Calculated properties

Co3GeSi5 (P3m1) / GGA-PBEsol / E_f -0.50 eV per atom
Cu₂MgZrO₄ (P2/m) / r²SCAN / E_f -2.27 eV per atom
Sc₂CS (P6₃/mmc) / r²SCAN / E_f -1.54 eV per atom
CrFe₃Si₂ (P3̄m1) / r²SCAN / E_f -0.16 eV per atom
CsLu(O₂)₂ (I4₁/a) / r2SCANh / E_f -1.91 eV per atom
Na₂Hg₇ (R3̄m), non-spin-polarized / r²SCAN / E_f -0.18 eV per atom
calcium dialuminate (C2/c) / r²SCAN / E_f -3.32 eV per atom; vs observed: formation enthalpy -950.7 kcal/mol (298 K)
Na2SnS3 (C2/m) / r2SCAN+rVV10 / E_f -1.05 eV per atom